MgRb<sub>2</sub>IBr<sub>3</sub> (Immm, #71) by PET-MAD-S 1.6+D3(BJ) (machine-learned potential) → bulk modulus 18 GPa